We ran r2SCAN on MgPd7Si2 in I4/mmm and found that its ε′(633 nm) is -7.3 and its imaginary relative permittivity (2nk) at 633 nm is 22.
When Sc3TiSn2C2 in P3m1 is calculated with r2SCAN, the ε′(633 nm) is -1.5 and the imaginary relative permittivity (2nk) at 633 nm is 18.
When CoAl2 in I4/mmm is calculated with r2SCAN, the ε′(633 nm) is 16 and the imaginary relative permittivity (2nk) at 633 nm is 21.
We ran r2SCAN on Ba3Pd3Au2 in Cmcm and found that its ε′(633 nm) is 2.2 and its imaginary relative permittivity (2nk) at 633 nm is 12.
When Mg4FeRh5 in P4/mmm is calculated with r2SCAN, the ε′(633 nm) is -4.1 and the imaginary relative permittivity (2nk) at 633 nm is 16.
When DyAuSn in P6_3mc is calculated with r2SCAN, the ε′(633 nm) is 21 and the imaginary relative permittivity (2nk) at 633 nm is 30.
When BaMgGa2Al2 in P-3m1 is calculated with r2SCAN, the ε′(633 nm) is -5.8 and the imaginary relative permittivity (2nk) at 633 nm is 20.
We ran r²SCAN+rVV10 on YTe5 in Cmcm and found that its ε′(633 nm) is -3.3 and its imaginary relative permittivity (2nk) at 633 nm is 7.6.
We ran r2SCAN on Zr3Rh4Ge4 in Immm and found that its ε′(633 nm) is 6.2 and its imaginary relative permittivity (2nk) at 633 nm is 24.
We ran r2SCAN on Mg2Pt2Zn3 in C2/m and found that its ε′(633 nm) is -16 and its imaginary relative permittivity (2nk) at 633 nm is 9.9.
When NiZrSe2 in P2/m is calculated with r2SCAN, the ε′(633 nm) is 6.0 and the imaginary relative permittivity (2nk) at 633 nm is 14.
We ran r2SCAN on Nb3V3Rh2 in Pmm2 and found that its ε′(633 nm) is -9.8 and its imaginary relative permittivity (2nk) at 633 nm is 42.
We ran r2SCAN on La8RuSn2 in C2/m and found that its ε′(633 nm) is -0.75 and its imaginary relative permittivity (2nk) at 633 nm is 22.
When Ba4O3 in R-3m is calculated with r²SCAN+rVV10, the ε′(633 nm) is 1.8 and the imaginary relative permittivity (2nk) at 633 nm is 1.4.
We ran r2SCAN on ScZrIn6 in P4/mmm and found that its ε′(633 nm) is -5.1 and its imaginary relative permittivity (2nk) at 633 nm is 31.
We ran r2SCAN on Nb2RuAu in P4/mmm and found that its ε′(633 nm) is -3.8 and its imaginary relative permittivity (2nk) at 633 nm is 31.